Computed values

## HfO2 (polar orthorhombic Pca2₁) doped with Sc on 12.5% of the cation sublattice and charge-balanced by vacancies on 3.12% of O sites, (111) thin film under -2% biaxial strain, one quasirandom Hf28Sc4O62 supercell
r²SCAN+rVV10 results
average polar distortion amplitude per anion, measured from the fluorite positions: 0.276 Å

## yttrium- and germanium-doped Pca2_1 ZrO2 with the two dopants on 12.5% and 6.25% of the cation sites respectively and 3.12% of the O sites vacant for charge compensation, 0 GPa, Zr26Y4Ge2O62 quasirandom supercell, single configuration
r²SCAN+rVV10 results
remark: the polar phase is strongly distorted
average polar distortion amplitude per anion, measured from the fluorite positions: 0.226 Å

## Hf0.5Zr0.5O2 (polar orthorhombic Pca2₁) doped with Ba on 3.12% of the cation sublattice and charge-balanced by vacancies on 1.56% of O sites, (111) thin film under +1% biaxial strain, one quasirandom Zr16Hf15BaO63 supercell
r²SCAN+rVV10 results
average polar distortion amplitude per anion, measured from the fluorite positions: 0.280 Å

## ZrO2 (polar orthorhombic, No. 29) doped with Ba and Ta on 3.12% and 6.25% of the cation sites respectively, 0 GPa, Zr29Ta2BaO64 quasirandom supercell, single configuration
r²SCAN+rVV10 results
average polar distortion amplitude per anion, measured from the fluorite positions: 0.292 Å